DFT results

LAK on r2SCAN geometries run on amorphous indium-gallium oxide (3:1 In:Ga), In atom (with a share of the trapped electrons; neighbours O at 2.06, 2.08, 2.20 and 2.24 Å; nearest metal In at 3.01 Å; 1.96 Å from the defect) at an O vacancy (charge 0; the missing O was bonded to 3 In and 1 Ga; nearest metals In at 1.7 Å, In at 2.0 Å, Ga at 2.4 Å, In at 2.7 Å and In at 3.6 Å) (remark: such values missed their lab check, which had only other elements; a learned potential made the glass; the sign means little, as η is near 1) finished: quadrupole coupling C_Q of ¹¹⁵In = 200 MHz, field-gradient asymmetry η = 0.76
PBEsol on r2SCAN geometries run on TiSi (No. 62), Mn interstitial migration, a > c > b (remark: not checked against measurements) finished: migration barrier (along [010]) = 1.27 eV, migration barrier (in all three dimensions) = 2.00 eV, solution energy at the highest saddle (against bulk Mn) = 3.97 eV
RPBE run on diffusion of the pair of substitutional W and a vacancy on Ni sites along the (110) twin boundary in MnP-type NiSi (remark: not checked against measurements) finished: migration barrier (along [001]) = 2.08 eV, migration barrier (along [1-10]) = 2.08 eV, migration barrier in the easiest direction minus the bulk's = 0.11 eV, migration barrier in the easiest direction minus the bulk's, plus the segregation energy = -0.76 eV
RPBE on rescaled PBEsol geometries run on TiN (No. 225), close-packed step with a square microfacet (A-step) on the Ti termination of the (111) surface, monolayer-high step from the (113) vicinal, 4.3 Å wide terraces, unreconstructed, second-lowest-energy termination (PBEsol, μ midway between pure-element limits), nitrogen-rich by 0.33 atoms per period vs crystal and terraces, least-coordinated Ti has 3 neighbours (remark: such dipoles came out smaller than the few measured ones) finished: step dipole moment per period (positive if it lowers the work function) = 0.517 D
HSE run on O vacancy near the SiO2/polar-GaN interfaces, 5.5 Å into the amorphous SiO2 from interface 2, the N face, (000-1), of GaN against SiO2, total charge 0, reaction: Si-Si + H2 → Si-H + H-Si (remark: one path at one site in one model; may include a change elsewhere in the stack; not checked against measurements) finished: forward barrier = 1.92 eV, reverse barrier = 3.29 eV, reaction energy (final less initial state) = -1.37 eV
HSE06 on r2SCAN geometries run on amorphous In-Ga oxide (In:Ga = 1:5), Ga atom (bonded to 4 O; 2.91 Å from the defect) at interstitial H (charge -1; as H on metal; nearest metals Ga at 1.5 Å, In at 2.5 Å, Ga at 2.8 Å, Ga at 2.9 Å and Ga at 3.2 Å) (remark: such values missed their lab check; a learned potential made the glass; usually not the lowest form at this charge) finished: quadrupole coupling C_Q of ⁷¹Ga = 20.6 MHz
r²SCAN run on oxygen diffusing through bulk iridium (remark: this method missed its lab check) finished: migration barrier of the interstitial O = 2.56 eV
HSE run on diamond cubic Si (Fd-3m), Ga on Si's site next to Se on Si's site, charge 0, spin 1/2, about C3v symmetry, nucleus: Si with 4 Si at 2.36 Å, 5.83 Å from the atom with the most spin, mean of 6 alike (remark: probably depends on the cell's size) finished: net spin on the atom (in its Voronoi cell) = 0.008 electrons, net s spin on the atom (in its PAW sphere) = 0.002 electrons, net p spin on the atom (in its PAW sphere) = 0.001 electrons